{"formula": "a-In–Ga–Zn–O with cation ratio In:Ga:Zn = 2:3:1", "case": "In atom (neighbours O at 2.12, 2.16, 2.20, 2.27 and 2.45 Å; nearest metal Ga at 3.15 Å; 2.01 Å from the defect) with the most spin in its sphere at an O vacancy (charge +1; the missing O was bonded to 2 In and 2 Ga; nearest metals In at 2.0 Å, In at 2.4 Å, Ga at 2.4 Å, Ga at 2.7 Å and Zn at 3.1 Å)", "xc": "DFT (r2SCAN)", "remark": "a learned potential made the glass; it may ionize in a larger cell; this form is never the stable one in HSE06", "integrated s spin density within the atom's PAW sphere [electrons]": 0.100, "p spin population ρ_p inside the atom's PAW sphere [electrons]": 0.061, "l = 2 spin population in the atom's PAW augmentation sphere [electrons]": 0.005}
{"formula": "amorphous In-Ga oxide (In:Ga = 1:2)", "case": "O atom (neighbours Ga at 1.81 Å (which has 4 O), In at 1.98 Å (4 O); 2.3 Å from the defect) at an O vacancy (charge +1; the missing O was bonded to 2 In and 1 Ga; nearest metals Ga at 1.9 Å, In at 2.1 Å, In at 2.7 Å, Ga at 3.5 Å and Ga at 3.5 Å)", "xc": "DFT (r2SCAN)", "remark": "a learned potential made the glass; this form is never the stable one in HSE06", "integrated s spin density within the atom's PAW sphere [electrons]": 0.003, "p spin population ρ_p inside the atom's PAW sphere [electrons]": 0.038}